Computed values

We ran r²SCAN+rVV10 on the wurtzite mercury selenide(112̄0) surface (P6₃mc) (HgSe-terminated, with HgSe beneath) and found that its out-of-plane displacement of outer mercury atoms (positive away from the slab centre) is -0.54 angstrom and its out-of-plane displacement of outer selenium atoms (positive away from the slab centre) is 0.19 angstrom. We ran r²SCAN with HSE06 band edges on a Se vacancy defect (Vac_Se) in thallium platinum selenide TlPt₂Se₃ (P3̄m1) (remark: further charges may be stable) and found that its emission linewidth at 300 K for hole capture by the -1 charge state is 0.23 eV. When a Ti vacancy defect (Vac_Ti) in MgTi₂O₁₀P₂ (P2₁/c) (in the growth that favours it most) is calculated with r²SCAN with HSE06 band edges, the formation energy at the VBM for charge state -4 is 17.48 eV. We ran r²SCAN with HSE06 band edges on Ni substituting for Hf (Ni_Hf) in t-hafnium oxide (remark: further charges may be stable) and found that its (−1/−2) CTL above the VBM is 2.12 eV, its (−1/−2) CTL below the CBM is 4.24 eV, its (−2/−3) CTL above the VBM is 4.58 eV, its (−2/−3) CTL below the CBM is 1.79 eV, its (−3/−4) CTL above the VBM is 4.96 eV and its (−3/−4) CTL below the CBM is 1.41 eV.